the gas-phase protolysis Ir(acac)(CO)2 + N2H4 → Ir(NH2NH)(CO)2 + Hacac (Hacac: acetylacetone (enol), acac: acetylacetonate) was studied in r2SCAN-D4//ωB97X-D3(BJ) (remark: the same calculation in ωB97M-V missed its lab check on activation energies), where its singlet TS enthalpy relative to isolated reactants (T = 298 K) equals 74.1 kJ/mol.